Computed values

The (11-20) surface of TiTaCN [R3m] (7.7 Å film) was studied in PBEsol, where its work function φ equals 3.7 eV.